Calculated properties

Formula	Space group	System	Functional	Isotropic aggregate V$_S$ [km/s]	θ$_D$ from elastic constants [K]
TiCaK$_2$Se$_4$	#2	ordered P-1 structure	PET-OMat-S (machine-learned potential)	2.381	260.9